Calculated properties

## reaction C5H6* → C5H5* + H* on the Ru(10-15) surface
rev-vdW-DF2 results
remark: not checked against measurements
reaction energy E_rxn, non-interacting separate adsorbates: -0.51 eV

## the reaction CH2NH* → CHNH* + H* on W(110)
RPBE//rev-vdW-DF2 results
remark: not checked against measurements
reaction energy E_rxn, non-interacting separate adsorbates: -0.65 eV